Formula & Case & Functional & Remark & log₁₀ of the reaction probability per gas-surface collision at 300 °C, without blocking by the layer \\
\hline
loss of one H atom from adsorbed NH3 to the Ru(0001) surface, leaving NH2* and H*, at a CH2CHCHCH2 precoverage of 2.0 per nm² & periodic surface cell of 1.02 square nanometres & harmonic transition-state theory on r2SCAN+rVV10//rev-vdW-DF2 & the same calculation in rev-vdW-DF2 missed its lab check on clean surfaces' barriers; any barrier to entering the layer is left out & -3.4 \\
the reaction Si2H6* → 2 SiH3* on Mo(110) precovered with 10.7 F per nm² & 1.12 nm² cell & harmonic transition-state theory on optB88-vdW//rev-vdW-DF2 & the same calculation in rev-vdW-DF2 missed its lab check on clean surfaces' barriers; the layer has a lower arrangement that the search missed; any barrier to entering the layer is left out; only an estimate, as no saddle converged; further bonds break past the saddle & -3.9 \\